Relaxed structures from a DFT study of the aqueous equilibrium [Co(C3H3O4)(H2O)5]²⁺ ⇌ [Co(C3H2O4)(H2O)4]⁺ + H2O + H⁺; ligand, in any protonation state: malonate

They can include metastable forms and fragments. Learned potentials proposed many of the starting structures.

A dissolved species (3 C, 1 Co, 13 H and 9 O atoms, charge +2, singlet), relaxed in B3LYP-D4 in a continuum of water:
26
pbc="F F F"
Co 0.346 0.571 -1.142
O 0.77 -0.608 2.507
C -0.351 -0.863 2.926
O -0.621 -0.973 4.216
C -1.573 -1.092 2.061
C -1.173 -1.05 0.603
O -0.912 0.144 0.178
O -1.042 -2.088 -0.06
H -2.302 -0.299 2.289
H -2.02 -2.061 2.322
O 0.324 -1.138 -1.974
O 1.738 -0.002 0.042
O 0.485 2.337 -0.361
O 1.639 1.139 -2.478
O -1.061 1.251 -2.26
H -0.251 -1.714 -1.362
H 2.262 0.435 -2.738
H 0.919 2.331 0.511
H -1.862 0.696 -2.237
H 1.388 -0.252 0.944
H 2.223 -0.778 -0.292
H 2.187 1.886 -2.176
H -0.802 1.323 -3.197
H -0.389 2.746 -0.221
H -0.11 -1.124 -2.847
H 0.187 -0.818 4.745

A dissolved species (3 C, 1 Co, 11 H and 8 O atoms, charge +2, singlet), relaxed in B3LYP-D4 in a continuum of water:
23
pbc="F F F"
Co 0.162 0.56 -0.479
O -0.126 0.289 1.366
C -0.321 -0.824 1.894
O -0.487 -0.909 3.178
C -0.416 -2.109 1.147
C 0.448 -2.238 -0.102
O 0.711 -1.181 -0.813
O 0.855 -3.344 -0.441
H -0.225 -2.95 1.823
H -1.469 -2.191 0.816
O -1.666 0.085 -0.82
O -0.27 2.441 -0.235
O 1.993 0.987 -0.073
O 0.397 0.902 -2.358
H -0.937 2.778 -0.862
H 2.209 1.921 -0.251
H 0.884 1.723 -2.558
H -1.887 0.161 -1.767
H -0.614 2.64 0.655
H 2.621 0.454 -0.595
H -2.304 0.651 -0.347
H 0.894 0.179 -2.784
H -0.452 -0.027 3.606

A dissolved species (3 C, 1 Co, 13 H and 9 O atoms, charge +2, singlet), relaxed in B3LYP-D4 in a continuum of water:
26
pbc="F F F"
Co 0.563 1.027 -0.64
O -1.665 -2.068 -0.123
C -1.704 -2.281 1.081
O -2.618 -3.057 1.639
C -0.735 -1.713 2.097
C 0.343 -0.929 1.383
O -0.072 0.206 0.917
O 1.476 -1.396 1.213
H -0.303 -2.538 2.68
H -1.303 -1.063 2.781
O -0.157 -0.416 -1.669
O 2.269 0.184 -0.612
O 1.281 2.48 0.396
O 1.098 1.98 -2.25
O -1.145 1.926 -0.733
H 0.53 -0.952 -2.106
H 0.402 2.033 -2.93
H 0.991 2.44 1.326
H -1.688 1.705 0.047
H 2.964 0.814 -0.344
H 2.195 -0.507 0.13
H 1.865 1.57 -2.69
H -1.673 1.655 -1.507
H 1.006 3.354 0.06
H -0.696 -1.043 -1.107
H -3.225 -3.41 0.959

A dissolved species (3 C, 1 Co, 13 H and 9 O atoms, charge +2, singlet), relaxed in B3LYP-D4 in a continuum of water:
26
pbc="F F F"
Co 0.295 0.615 -1.117
O 0.913 -0.916 2.357
C -0.186 -1.172 2.83
O -0.372 -1.388 4.122
C -1.472 -1.287 2.039
C -1.182 -1.109 0.565
O -0.885 0.11 0.247
O -1.165 -2.072 -0.213
H -2.16 -0.505 2.396
H -1.928 -2.267 2.237
O 0.036 -0.957 -2.165
O 1.692 -0.3 -0.177
O 0.683 2.217 -0.11
O 1.52 1.253 -2.48
O -1.121 1.56 -2.004
H -0.488 -1.58 -1.556
H 2.065 0.542 -2.863
H 0.684 2.051 0.852
H -1.996 1.157 -1.85
H 2.526 0.204 -0.156
H 1.444 -0.491 0.771
H 2.143 1.926 -2.148
H -1.009 1.617 -2.972
H 0.008 2.905 -0.26
H -0.522 -0.799 -2.948
H 0.474 -1.313 4.605

A dissolved species (3 C, 1 Co, 13 H and 9 O atoms, charge +2, singlet), relaxed in B3LYP-D4 in a continuum of water:
26
pbc="F F F"
Co 0.128 -1.102 -0.666
O -1.069 3.38 2.619
C -0.578 2.401 1.878
O -0.307 1.299 2.336
C -0.394 2.814 0.432
C 0.304 1.71 -0.33
O -0.447 0.676 -0.523
O 1.498 1.795 -0.65
H -1.393 3.006 0.009
H 0.183 3.749 0.395
O 0.528 -3.002 -0.676
O 1.946 -0.682 -1.044
O -1.729 -1.567 -0.422
O -0.182 -1.065 -2.567
O 0.472 -1.064 1.218
H 1.999 0.329 -0.964
H -1.863 -2.325 0.176
H -0.97 -1.573 -2.834
H 0.647 -3.366 -1.573
H 0.015 -1.778 1.699
H 1.342 -3.228 -0.189
H 0.165 -0.207 1.628
H 0.562 -1.415 -3.091
H 2.545 -1.048 -0.367
H -2.227 -0.821 -0.038
H -1.177 3.084 3.545

A dissolved species (3 C, 1 Co, 11 H and 8 O atoms, charge +2, singlet), relaxed in B3LYP-D4 in a continuum of water:
23
pbc="F F F"
Co -0.249 -0.684 -0.187
O 0.77 0.405 -1.289
C 1.122 1.64 -1.066
O 1.799 2.258 -1.878
C 0.642 2.337 0.201
C 0.489 1.479 1.41
O 0.141 0.282 1.389
O 0.722 2.066 2.544
H -0.365 2.741 -0.018
H 1.289 3.192 0.428
O -1.796 0.421 -0.461
O -0.701 -1.702 -1.758
O 1.317 -1.743 0.169
O -1.343 -1.88 0.892
H 1.221 -2.682 -0.076
H -0.129 -1.449 -2.507
H -1.31 -2.82 0.635
H -2.607 -0.03 -0.16
H -1.106 -1.856 1.838
H 0.567 1.465 3.303
H -1.938 0.638 -1.401
H 2.079 -1.41 -0.341
H -0.614 -2.669 -1.667

A dissolved species (3 C, 1 Co, 13 H and 9 O atoms, charge +2, singlet), relaxed in B3LYP-D4 in a continuum of water:
26
pbc="F F F"
Co -0.666 1.082 -0.208
O 0.889 0.053 -0.396
C 0.987 -1.08 -1.011
O 0.256 -1.453 -1.939
C 2.048 -1.983 -0.423
C 1.6 -2.486 0.934
O 0.573 -2.149 1.507
O 2.452 -3.356 1.451
H 2.245 -2.843 -1.078
H 2.991 -1.431 -0.283
O -1.589 0.279 -1.665
O -2.205 2.19 0.213
O 0.011 2.375 -1.465
O -1.316 -0.253 1.003
O 0.3 2.009 1.181
H -2.427 -0.127 -1.379
H -0.62 2.592 -2.176
H -0.274 2.349 1.892
H -1.573 0.121 1.865
H -2.399 2.863 -0.465
H 0.254 3.22 -1.044
H 2.136 -3.661 2.324
H -0.982 -0.478 -1.969
H -0.619 -0.942 1.194
H -3.031 1.683 0.327
H 0.958 1.428 1.609

A dissolved species (3 C, 1 Co, 13 H and 9 O atoms, charge +2, singlet), relaxed in B3LYP-D4 in a continuum of water:
26
pbc="F F F"
Co 0.27 -1.049 -0.702
O -1.581 3.165 2.625
C -0.938 2.256 1.911
O -0.697 1.134 2.336
C -0.548 2.773 0.542
C 0.295 1.741 -0.174
O -0.381 0.703 -0.544
O 1.519 1.879 -0.307
H -1.476 2.971 -0.018
H -0.004 3.72 0.656
O 0.728 -2.934 -0.756
O 2.107 -0.558 -0.766
O -1.587 -1.568 -0.79
O 0.258 -0.907 -2.623
O 0.314 -1.129 1.211
H 2.606 -0.943 -0.023
H -1.79 -2.392 -0.31
H -0.468 -1.415 -3.031
H 0.955 -3.252 -1.649
H -0.201 -1.877 1.563
H 1.489 -3.165 -0.191
H -0.073 -0.304 1.621
H 1.082 -1.216 -3.042
H 2.108 0.449 -0.625
H -2.166 -0.879 -0.413
H -1.821 2.799 3.5

A dissolved species (3 C, 1 Co, 13 H and 9 O atoms, charge +2, quintet), relaxed in B3LYP-D4 in a continuum of water:
26
pbc="F F F"
Co -1.396 -1.109 0.27
O 2.745 3.777 -1.854
C 2.522 2.561 -1.405
O 3.398 1.71 -1.296
C 1.079 2.329 -1.031
C 0.724 0.929 -0.596
O -0.454 0.654 -0.35
O 1.665 0.034 -0.477
H 0.814 3.015 -0.208
H 0.426 2.61 -1.872
O -2.761 0.129 1.162
O -2.306 -2.699 1.32
O 0.174 -2.343 -0.302
O -2.302 -1.382 -1.242
O -0.264 -0.931 2.057
H 0.359 -3.071 0.315
H -0.475 -0.144 2.587
H -2.487 1.042 1.35
H -1.76 -3.027 2.055
H -1.953 -1.991 -1.918
H 2.55 0.442 -0.745
H 0.7 -0.912 1.929
H -2.495 -3.476 0.767
H 3.691 3.895 -2.077
H -3.201 -0.204 1.963
H 1.007 -1.84 -0.4

A dissolved species (3 C, 1 Co, 11 H and 8 O atoms, charge +2, quintet), relaxed in B3LYP-D4 in a continuum of water:
23
pbc="F F F"
Co 0.708 -0.905 0.384
O -0.888 -0.97 -0.943
C -1.598 -0.071 -1.397
O -2.533 -0.315 -2.278
C -1.48 1.387 -1.055
C -0.871 1.693 0.284
O -0.082 0.964 0.885
O -1.232 2.855 0.761
H -0.817 1.84 -1.817
H -2.453 1.884 -1.157
O 1.792 0.189 -1.02
O 2.05 -0.409 1.917
O 1.461 -2.459 -0.056
O -0.538 -1.692 1.817
H -1.488 -1.686 1.609
H 2.9 -0.876 1.854
H 1.696 -0.134 -1.933
H 2.128 -2.513 -0.765
H -0.451 -1.317 2.711
H 2.749 0.223 -0.849
H 2.273 0.538 1.957
H -2.55 -1.265 -2.516
H -0.776 3.041 1.608

A dissolved species (3 C, 1 Co, 11 H and 8 O atoms, charge +2, quintet), relaxed in B3LYP-D4 in a continuum of water:
23
pbc="F F F"
Co 0.676 -0.843 0.41
O -0.927 -0.939 -0.905
C -1.628 -0.046 -1.384
O -2.569 -0.306 -2.253
C -1.49 1.42 -1.086
C -0.889 1.755 0.249
O -0.111 1.033 0.875
O -1.246 2.93 0.696
H -0.808 1.836 -1.854
H -2.452 1.931 -1.215
O 1.761 0.217 -1.021
O 2.027 -0.325 1.929
O 1.431 -2.406 -0.002
O -0.575 -1.581 1.867
H -0.139 -1.95 2.654
H 2.922 -0.68 1.792
H 1.712 -0.154 -1.919
H 2.086 -2.466 -0.722
H -1.233 -2.238 1.581
H 2.708 0.308 -0.82
H 2.14 0.634 2.046
H -2.598 -1.263 -2.462
H -0.797 3.133 1.542

A dissolved species (3 C, 1 Co, 11 H and 8 O atoms, charge +2, quintet), relaxed in B3LYP-D4 in a continuum of water:
23
pbc="F F F"
Co -0.139 -0.273 1.032
O 0.805 1.291 0.101
C 0.639 1.744 -1.035
O 1.257 2.821 -1.435
C -0.221 1.123 -2.1
C -1.409 0.337 -1.618
O -1.494 -0.239 -0.532
O -2.371 0.28 -2.501
H -0.534 1.881 -2.829
H 0.426 0.408 -2.646
O 1.436 -0.537 2.414
O -0.941 -2.081 1.628
O -1.068 0.715 2.187
O 1.066 -1.466 -0.238
H 2.294 -0.747 2.007
H 1.248 -2.369 0.073
H -1.421 0.332 3.011
H -0.306 -2.756 1.923
H 1.928 -1.087 -0.481
H 1.594 0.248 2.965
H 1.844 3.171 -0.732
H -3.11 -0.277 -2.179
H -1.524 -2.519 0.983

A dissolved species (3 C, 1 Co, 13 H and 9 O atoms, charge +2, singlet), relaxed in B3LYP-D4 in a continuum of water:
26
pbc="F F F"
Co 0.555 1.03 -0.652
O -1.688 -2.043 -0.107
C -1.713 -2.255 1.098
O -2.629 -3.02 1.667
C -0.724 -1.7 2.101
C 0.352 -0.921 1.379
O -0.061 0.217 0.918
O 1.482 -1.392 1.2
H -0.292 -2.531 2.676
H -1.277 -1.048 2.796
O -0.165 -0.425 -1.663
O 2.264 0.193 -0.631
O 1.288 2.501 0.349
O 1.02 1.984 -2.283
O -1.164 1.91 -0.712
H 0.525 -0.973 -2.078
H 0.443 1.748 -3.033
H 1.228 2.34 1.31
H -1.746 1.55 -0.016
H 2.965 0.82 -0.376
H 2.198 -0.497 0.113
H 1.929 1.808 -2.587
H -1.638 1.771 -1.553
H 0.814 3.337 0.187
H -0.716 -1.038 -1.097
H -3.249 -3.366 0.995

A dissolved species with 12 outer waters (3 C, 1 Co, 37 H and 21 O atoms, charge +2, singlet), relaxed in B3LYP-D4 in a continuum of water:
62
pbc="F F F"
Co -0.51 0.037 0.036
O 0.345 -1.141 3.628
C -0.678 -1.57 4.162
O -0.709 -1.986 5.403
C -2.034 -1.655 3.485
C -1.928 -1.535 1.979
O -1.543 -0.38 1.574
O -2.17 -2.511 1.242
H -2.632 -0.816 3.879
H -2.529 -2.59 3.775
O -0.543 -1.742 -0.667
O 1.067 -0.404 1.052
O -0.369 1.83 0.725
O 0.544 0.567 -1.448
O -2.078 0.53 -0.965
H -1.222 -2.242 -0.144
H 1.122 -0.132 -1.871
H -0.098 1.827 1.691
H -2.772 -0.2 -0.951
H 0.816 -0.74 1.948
H 1.637 -1.109 0.596
H 1.068 1.406 -1.335
H -1.849 0.698 -1.923
H -1.245 2.304 0.681
H -0.777 -1.788 -1.642
H 0.196 -1.889 5.861
O -0.859 -1.76 -3.281
H -1.153 -0.85 -3.527
H -1.447 -2.378 -3.741
O -3.886 -1.378 -0.808
H -3.953 -1.908 -1.618
H -3.458 -1.968 -0.156
O 1.988 2.809 -1.324
H 2.49 2.491 -0.529
H 1.451 3.548 -1
O 3.082 1.619 0.861
H 2.364 0.976 1.041
H 3.131 2.172 1.656
O -1.468 0.901 -3.565
H -2.137 1.255 -4.17
H -0.641 1.416 -3.731
O 2.579 -2.113 -0.201
H 3.517 -1.933 -0.037
H 2.43 -1.891 -1.151
O 2.836 0.298 -4.676
H 2.706 -0.009 -5.586
H 2.17 1.014 -4.546
O 0.306 1.808 3.296
H 1.175 2.198 3.474
H 0.397 0.868 3.539
O 1.859 -1.332 -2.738
H 2.283 -0.83 -3.481
H 1.022 -1.691 -3.101
O 0.952 2.237 -4.001
H 0.922 3.015 -4.579
H 1.35 2.549 -3.163
O -2.817 2.862 0.423
H -2.921 2.15 -0.239
H -2.869 3.689 -0.081
O 1.543 -1.803 6.697
H 2.321 -1.849 6.117
H 1.628 -0.951 7.156

A dissolved species with 12 outer waters (3 C, 1 Co, 37 H and 21 O atoms, charge +2, singlet), relaxed in B3LYP-D4 in a continuum of water:
62
pbc="F F F"
Co 0.216 -0.003 0.396
O -1.248 -3.596 0.953
C -1.3 -3.79 2.165
O -2.02 -4.743 2.709
C -0.54 -2.971 3.193
C 0.351 -1.957 2.509
O -0.296 -0.994 1.942
O 1.58 -2.111 2.465
H 0.049 -3.651 3.822
H -1.281 -2.467 3.833
O -0.531 -1.457 -0.637
O 1.94 -0.819 0.266
O 0.962 1.385 1.472
O 0.597 0.997 -1.192
O -1.522 0.833 0.518
H 0.07 -1.755 -1.396
H -0.192 1.155 -1.781
H 0.472 1.51 2.343
H -2.174 0.393 -0.087
H 2.685 -0.161 0.13
H 2.078 -1.287 1.137
H 1.311 0.602 -1.77
H -1.522 1.788 0.232
H 0.964 2.28 1.025
H -0.704 -2.241 -0.057
H -2.528 -5.281 2.012
O -1.589 3.302 -0.571
H -1.675 2.91 -1.47
H -2.358 3.878 -0.443
O 3.242 3.283 -1.161
H 2.397 3.503 -0.71
H 3.006 3.134 -2.102
O 3.907 0.797 -0.409
H 3.71 1.756 -0.607
H 4.785 0.763 -0.002
O 1.007 -2.169 -2.624
H 1.59 -1.395 -2.797
H 0.507 -2.306 -3.443
O -3.385 -6.221 1.044
H -2.862 -6.514 0.28
H -4.139 -5.746 0.659
O 2.649 2.621 -3.867
H 1.798 2.938 -4.208
H 3.303 2.898 -4.528
O -0.249 1.749 3.786
H -0.496 2.677 3.919
H -1.102 1.251 3.753
O -1.555 1.567 -2.676
H -2.213 0.875 -2.437
H -1.512 1.595 -3.644
O -2.411 0.076 3.443
H -3.111 0.495 2.921
H -1.837 -0.366 2.782
O 0.932 3.779 0.306
H 0.968 4.535 0.912
H 0.016 3.766 -0.064
O 2.573 0.098 -2.747
H 2.648 0.913 -3.295
H 3.267 0.187 -2.06
O -2.991 -0.386 -1.403
H -2.358 -1.13 -1.363
H -3.881 -0.77 -1.377
